Computed values

At the r2SCAN+rVV10 level, RbKAsP2 in Fmmm, No. 69 shows a mass per unit volume of 2.81 g/cm³, an energy relative to the most stable decomposition products of 17 meV per atom and an E_coh of 2.92 eV/atom.
According to r2SCAN+rVV10, Mg2NCl in R-3m has an electron density-of-states effective mass of 0.27 m₀, a minimum directional electron effective mass of 0.22 m₀, an effective electron mass mn* in the direction of largest mass of 0.31 m₀, an energy separation to the next conduction band at the CBM of 2.90 eV, a valence-band DOS effective mass of 4.91 m₀ and a lowest hole effective mass in any crystal direction of 1.21 m₀.
According to r2SCAN+rVV10, AgBiF4 in I41/amd has a magnetic moment of 0.00 μB/atom.
At the HSE level, Hf7O10F8 in Pc, No. 7 shows an atomic volume of 12.9 Å³/atom.
At the HSE level, delafossite LaCuO2 in R-3m, No. 166 shows an enthalpy of formation of -2.43 eV/atom.
According to HSE, Pd(NH2)2 in Immm, No. 71 has a calculated band-gap energy of 4.18 eV.
At the r²SCAN level, Na2TlBi in Fm-3m, No. 225 shows an enthalpy of formation of -0.38 eV/atom.
At the r²SCAN level, AsPSe3 in R3, No. 146 shows a magnetic moment of 0.00 μB/atom.
According to r²SCAN, Ti2FeOs in Fm-3m, No. 225 has an electrical resistivity due to phonon scattering at 300 K in the direction of highest conductivity, calculated with r²SCAN of 5.91 uOhm cm, a r2SCAN electrical resistivity anisotropy ratio (max/min) of 1, a phonon contribution to the resistivity at 77 K (Ziman formula, r2SCAN meta-GGA) of 0.53 uOhm cm, a temperature coefficient of the phonon-limited resistivity at 300 K in r2SCAN of 0.403 % per K, a τ_Drude(300 K) of 60.8 fs and an intraband plasma energy at the r2SCAN level of 3.69 eV.
According to PET-OMAD, quasi-harmonic to first order (on a structure that the potential relaxed and DFT didn't), SrPdAg in Imm2, No. 44 has an αL (directional avg., 300 K, ML potential) of 20.6 ppm/K, an average Grüneisen parameter at 300 K from a machine-learning potential of 2.04, a MLIP-predicted coefficient of thermal expansion αa at 300 K of 16.4 ppm/K, a coefficient of thermal expansion in the b direction at 300 K calculated with a machine learning interatomic potential of 23.2 ppm/K and a coefficient of linear thermal expansion parallel to c at 300 K (machine learning force field) of 22.3 ppm/K.
At the r²SCAN level, scandium monocarbide in Cmcm, No. 63 shows an atomic volume of 12.9 Å³/atom.
According to r²SCAN, chalcopyrite-type LiPN2 (temperature: 300, doping: 19) has a Nv*K* for 10¹⁹ holes/cm³ at T = 300 K of 4.1, a p-type PF_max (300 K, τ = 10 fs) of 21.4 μW/(cm K²), a peak thermoelectric power factor (PF) for holes along the most favourable axis at 300 K with a constant relaxation time of 10 fs of 27.5 μW/(cm K²) and a p-type power factor anisotropy at 300 K (best-axis peak over worst-axis value at the same doping) of 1.5.
According to HSE, scandium(III) telluride in R-3c, No. 167 has an enthalpy of formation of -1.41 eV/atom.
At the r²SCAN level, ErSc3O6 in P-1 (no spin) shows a mass per unit volume of 5.30 g/cm³.
At the rev-vdW-DF2 level, InGeTe3 in R-3, No. 148 shows a calculated band-gap energy of 0.29 eV.
According to r²SCAN, CsLiHfF6 in P312, No. 149 has an atomic volume of 18.5 Å³/atom.